Tl₂TeCl₆ (Fm3̄m), +1.5% biaxial strain parallel to (001), zero out-of-plane strain / LDA / electron effective mass m* 0.44 m_e